DFT results

[r²SCAN+rVV10//rev-vdW-DF2] Ta2N (P-31m) (remark: not checked against measurements): harmonic ΔG of formation from Ta(s) + N2(g) at 200 °C and 1 bar N2 = -0.911 eV per atom, harmonic ΔG of formation from Ta(s) + N2(g) at 300 °C and 1 bar N2 = -0.875 eV per atom, harmonic ΔG of formation from Ta(s) + N2(g) at 400 °C and 1 bar N2 = -0.840 eV per atom
[r²SCAN+rVV10//rev-vdW-DF2] RhI3 (C2/m) (remark: not checked against measurements): harmonic ΔG of formation from Rh(s) + I2(g) at 200 °C and 1 bar I2 = -0.341 eV per atom, harmonic ΔG of formation from Rh(s) + I2(g) at 300 °C and 1 bar I2 = -0.279 eV per atom, harmonic ΔG of formation from Rh(s) + I2(g) at 400 °C and 1 bar I2 = -0.218 eV per atom
[r²SCAN+rVV10//rev-vdW-DF2] D88 Zr5Si3 (remark: not checked against measurements): free energy of formation at 200 °C from harmonic phonons = -0.873 eV per atom, free energy of formation at 300 °C from harmonic phonons = -0.869 eV per atom, free energy of formation at 400 °C from harmonic phonons = -0.865 eV per atom
[RPBE//rev-vdW-DF2] molybdenum(IV) chloride (MoCl4) (P-31m) (remark: not checked against measurements; has imaginary modes; open d shells are described poorly without a U): harmonic ΔG of formation from Mo(s) + Cl2(g) at 200 °C and 1 bar Cl2 = -0.386 eV per atom, harmonic ΔG of formation from Mo(s) + Cl2(g) at 300 °C and 1 bar Cl2 = -0.322 eV per atom, harmonic ΔG of formation from Mo(s) + Cl2(g) at 400 °C and 1 bar Cl2 = -0.259 eV per atom
[RPBE//rev-vdW-DF2] Ir3Si (I4/mcm) (remark: not checked against measurements): free energy of formation at 200 °C from harmonic phonons = -0.368 eV per atom, free energy of formation at 300 °C from harmonic phonons = -0.368 eV per atom, free energy of formation at 400 °C from harmonic phonons = -0.369 eV per atom
[optB88-vdW//rev-vdW-DF2] AlB2-type zirconium boride (P6/mmm) (remark: not checked against measurements): free energy of formation at 200 °C from harmonic phonons = -0.992 eV per atom, free energy of formation at 300 °C from harmonic phonons = -0.988 eV per atom, free energy of formation at 400 °C from harmonic phonons = -0.983 eV per atom
[r²SCAN+rVV10//rev-vdW-DF2] alpha-aluminium trifluoride (remark: not checked against measurements): harmonic ΔG of formation from Al(s) + F2(g) at 200 °C and 1 bar F2 = -3.568 eV per atom, harmonic ΔG of formation from Al(s) + F2(g) at 300 °C and 1 bar F2 = -3.502 eV per atom, harmonic ΔG of formation from Al(s) + F2(g) at 400 °C and 1 bar F2 = -3.436 eV per atom
[rev-vdW-DF2] B1 columbium carbide (remark: not checked against measurements): free energy of formation at 200 °C from harmonic phonons = -0.639 eV per atom, free energy of formation at 300 °C from harmonic phonons = -0.638 eV per atom, free energy of formation at 400 °C from harmonic phonons = -0.637 eV per atom
[r²SCAN+rVV10//rev-vdW-DF2] Zr3Al2 (P42/mnm) (remark: not checked against measurements): free energy of formation at 200 °C from harmonic phonons = -0.437 eV per atom, free energy of formation at 300 °C from harmonic phonons = -0.434 eV per atom, free energy of formation at 400 °C from harmonic phonons = -0.431 eV per atom
[r²SCAN+rVV10//rev-vdW-DF2] Ta3Br7 (Cmce) (remark: not checked against measurements): harmonic ΔG of formation from Ta(s) + Br2(g) at 200 °C and 1 bar Br2 = -0.934 eV per atom, harmonic ΔG of formation from Ta(s) + Br2(g) at 300 °C and 1 bar Br2 = -0.875 eV per atom, harmonic ΔG of formation from Ta(s) + Br2(g) at 400 °C and 1 bar Br2 = -0.817 eV per atom
[r²SCAN+rVV10//rev-vdW-DF2] palladium diphosphide (PdP2) (C2/c) (remark: not checked against measurements; counts from a falsely ferromagnetic state of an element): harmonic Gibbs free energy of formation at 200 °C from solid Pd and black phosphorus = -0.472 eV per atom, harmonic Gibbs free energy of formation at 300 °C from solid Pd and black phosphorus = -0.467 eV per atom, harmonic Gibbs free energy of formation at 400 °C from solid Pd and black phosphorus = -0.463 eV per atom
[rev-vdW-DF2] cubic trizinc dinitride (remark: not checked against measurements): harmonic ΔG of formation from Zn(s) + N2(g) at 200 °C and 1 bar N2 = 0.212 eV per atom, harmonic ΔG of formation from Zn(s) + N2(g) at 300 °C and 1 bar N2 = 0.250 eV per atom, harmonic ΔG of formation from Zn(s) + N2(g) at 400 °C and 1 bar N2 = 0.286 eV per atom
[optB88-vdW//rev-vdW-DF2] Ta5B6 (Cmmm) (remark: not checked against measurements): free energy of formation at 200 °C from harmonic phonons = -0.727 eV per atom, free energy of formation at 300 °C from harmonic phonons = -0.724 eV per atom, free energy of formation at 400 °C from harmonic phonons = -0.721 eV per atom
[r²SCAN+rVV10//rev-vdW-DF2] tungsten tetraboride (WB4) (P63/mmc) (remark: not checked against measurements): free energy of formation at 200 °C from harmonic phonons = -0.253 eV per atom, free energy of formation at 300 °C from harmonic phonons = -0.253 eV per atom, free energy of formation at 400 °C from harmonic phonons = -0.253 eV per atom
[optB88-vdW//rev-vdW-DF2] Pt2Al3 (P-3m1) (remark: not checked against measurements): free energy of formation at 200 °C from harmonic phonons = -1.008 eV per atom, free energy of formation at 300 °C from harmonic phonons = -1.004 eV per atom, free energy of formation at 400 °C from harmonic phonons = -1.001 eV per atom
[RPBE//rev-vdW-DF2] VF4 (P21/c) (remark: not checked against measurements; has imaginary modes; open d shells are described poorly without a U): harmonic ΔG of formation from V(s) + F2(g) at 200 °C and 1 bar F2 = -2.387 eV per atom, harmonic ΔG of formation from V(s) + F2(g) at 300 °C and 1 bar F2 = -2.323 eV per atom, harmonic ΔG of formation from V(s) + F2(g) at 400 °C and 1 bar F2 = -2.261 eV per atom